Simulation summary

compound & symmetry & theory & result \\
\hline
C₆H₂₀N₃O₈P & No. 4 & r²SCAN+rVV10 & Bader partial charge averaged over C sites 0.47 e; Bader partial charge averaged over H sites 0.42 e; Bader partial charge averaged over P sites 3.86 e; Bader partial charge averaged over O sites -1.39 e; Bader partial charge averaged over N sites -1.31 e \\
CeCrGe3 & P63/mmc & DFT (r2SCAN) & Bader partial charge averaged over Ce sites 1.48 e; Bader partial charge averaged over Cr sites 0.68 e; Bader partial charge averaged over Ge sites -0.72 e \\
Ba2YFe3O8 & P4/mmm & r²SCAN+U & Bader partial charge averaged over Ba sites 1.56 e; Bader partial charge averaged over Y sites 2.26 e; Bader partial charge averaged over Fe sites 1.81 e; Bader partial charge averaged over O sites -1.35 e \\
Ca2Pt2Ga3Sn & Cm & DFT (r2SCAN) & Bader partial charge averaged over Ca sites 1.39 e; Bader partial charge averaged over Pt sites -1.57 e; Bader partial charge averaged over Ga sites 0.11 e; Bader partial charge averaged over Sn sites 0.03 e \\
K₂LiLaBr₆ & No. 14 & r²SCAN+rVV10 & Bader partial charge averaged over K sites 0.85 e; Bader partial charge averaged over Li sites 0.92 e; Bader partial charge averaged over La sites 2.00 e; Bader partial charge averaged over Br sites -0.77 e \\
CaAuIn₆ & No. 123 & DFT (r2SCAN) & Bader partial charge averaged over Ca sites 1.43 e; Bader partial charge averaged over Au sites -1.10 e; Bader partial charge averaged over In sites -0.05 e \\
NpP₂O₆F₂ & No. 12 & r²SCAN+rVV10 & Bader partial charge averaged over Np sites 2.78 e; Bader partial charge averaged over P sites 3.92 e; Bader partial charge averaged over O sites -1.49 e; Bader partial charge averaged over F sites -0.84 e \\
Y3AuN & Pm-3m & DFT (r2SCAN) & Bader partial charge averaged over Y sites 1.62 e; Bader partial charge averaged over Au sites -2.81 e; Bader partial charge averaged over N sites -2.07 e \\